DFT-PBE gives trigonal Hg3Mg2S8Zn3 in P3m1 a length of lattice vector a of 4.033 Å, a unit-cell parameter c of 26.55 Å, a crystallographic density Dx of 4.898 g cm⁻³, a mean nearest-neighbour (NN) spacing of 2.440 Å, a shortest Zn–X distance (X in the first shell) of 2.350 Å and a maximum distance from Zn to its first-shell neighbors of 2.438 Å. PBE+D3(BJ) predicts that trigonal NbS7SeTa3 in P3m1 (+3% equibiaxial strain in (0001)) has a length of lattice vector a of 3.418 Å, a unit-cell parameter c of 23.20 Å, a crystallographic density Dx of 6.644 g cm⁻³, a mean nearest-neighbour (NN) spacing of 2.500 Å, a shortest Se–X distance (X in the first shell) of 2.610 Å and a maximum distance from Se to its first-shell neighbors of 2.610 Å. DFT-PBEsol gives rhombohedral CoMnO3 in R-3 (uniaxially strained by -3% along [0001]) a length of lattice vector a of 4.860 Å, a unit-cell parameter c of 13.24 Å, a crystallographic density Dx of 5.953 g cm⁻³, a mean nearest-neighbour (NN) spacing of 1.871 Å, a shortest O–X distance (X in the first shell) of 1.859 Å and a maximum distance from O to its first-shell neighbors of 2.099 Å. In experiments on unstrained CoMnO3 (ilmenite, R-3), a = 4.933, c = 13.71 Å (298 K). PBE+D3(BJ) predicts that orthorhombic Al2AsO8P in P222 (-0.8% equibiaxial strain in (100)) has a length of lattice vector a of 4.804 Å, a lattice parameter b of 5.012 Å, a unit-cell parameter c of 7.181 Å, a crystallographic density Dx of 2.765 g cm⁻³, a mean nearest-neighbour (NN) spacing of 1.682 Å and a shortest P–X distance (X in the first shell) of 1.571 Å. DFT-PBEsol predicts that rock-salt CaSe in Fm-3m (uniaxially strained by +2.4% along [111]) has a length of lattice vector a of 5.898 Å, a crystallographic density Dx of 3.856 g cm⁻³, a mean nearest-neighbour (NN) spacing of 2.949 Å, a shortest Ca–X distance (X in the first shell) of 2.949 Å, a maximum distance from Ca to its first-shell neighbors of 2.949 Å and a mean lateral strain ε_lat of -0.637 %. Measurements on CaSe (Fm-3m) find a = 5.91 Å (host lattice for dilute Eu2+ doping). Measurements on unstrained CaSe (Fm-3m) find a density of 3.82 g/cm³. DFT-PBEsol predicts that monoclinic CdO3Zn2 in Cm (uniaxially strained by +3% along [100]) has a length of lattice vector a of 12.53 Å, a lattice parameter b of 3.302 Å, a unit-cell parameter c of 7.963 Å, a crystallographic density Dx of 6.066 g cm⁻³, a mean nearest-neighbour (NN) spacing of 2.007 Å and a shortest Zn–X distance (X in the first shell) of 1.952 Å. DFT-PBE gives WSnO4 in P4/mmm (+1.2% biaxial strain in the (110) plane) a length of lattice vector a of 3.575 Å, a unit-cell parameter c of 5.185 Å, a crystallographic density Dx of 9.185 g cm⁻³, a mean nearest-neighbour (NN) spacing of 2.169 Å, a shortest O–X distance (X in the first shell) of 2.149 Å and a maximum distance from O to its first-shell neighbors of 2.800 Å. DFT-PBEsol gives wurtzite TeZn in P6_3mc (uniaxially strained by -3% along [0001]) a length of lattice vector a of 4.310 Å, a unit-cell parameter c of 6.832 Å, a crystallographic density Dx of 5.832 g cm⁻³, a mean nearest-neighbour (NN) spacing of 2.599 Å, a shortest Zn–X distance (X in the first shell) of 2.599 Å and a maximum distance from Zn to its first-shell neighbors of 2.619 Å. Measurements on unstrained TeZn (cubic, F-43m) find a density of 5.51 g/cm³ (298 K). Measurements on unstrained TeZn (hexagonal high-temperature form, P63mc) find a = 4.31, c = 7.09 Å (high-temperature form, above 430 C).